tetragonal Au2KRbC4 (P-4m2); hybrid DFT (HSE06) (remark: doubtful: it includes the strain energy of another functional's geometry); energy of mixing from KAuC2 and RbAuC2 in the P42/mmc structure -0.626 meV/atom